DFT results

Pt₃PdGe₂Si₂ (Pm, no. 6), As replacing Si (As_Si) (next to 1 Pd and 5 Pt), 25% As substitution by PBEsol → lattice constant a 5.690 Å, lattice constant b 3.650 Å, lattice constant c 6.083 Å, mean distance from the doped site to its 6 nearest neighbours 2.601 Å, change in volume per atom 1.845 %
ZrTa2C3 (P2/m) by r2SCAN → lattice constant a 5.559 Å, lattice constant b 3.211 Å, lattice constant c 7.864 Å
GeSn3PO7 (Pmm2), middle pair by PBE → lattice constant a 6.471 Å, lattice constant b 6.693 Å, lattice constant c 7.546 Å, shortest distance between the two P atoms 3.360 Å
MgCd₃S₂Se₂ (P3m1, no. 156), Au replacing Mg (Au_Mg), site fraction 1/4 by PBEsol → lattice constant a 4.172 Å, lattice constant c 13.76 Å, mean distance from the doped site to its 4 nearest neighbours 2.547 Å, change in volume per atom -0.215 %